* Sr₅P₂O₂ (space group Pnma): DFT-r2SCAN ρ_calc 3.78 g/cm^3, decomposition energy (negative if stable) 37 meV atom⁻¹, cohesive energy (E_coh) 4.39 eV atom⁻¹
* Nb₂VN₃ (space group P6̄2m): DFT-r2SCAN ρ_calc 7.09 g/cm^3, cohesive energy (E_coh) 6.61 eV atom⁻¹, density of states at the Fermi level 0.201 per eV per atom
* Cu4PdAl5O10 (space group R-3m): DFT-r2SCAN ρ_calc 5.45 g/cm^3, decomposition energy (negative if stable) 4 meV atom⁻¹, cohesive energy (E_coh) 5.58 eV atom⁻¹, density of states at the Fermi level 0.02 per eV per atom
* alpha-SrCr₂O₄: r2SCAN+U ρ_calc 4.83 g/cm^3, decomposition energy (negative if stable) -63 meV atom⁻¹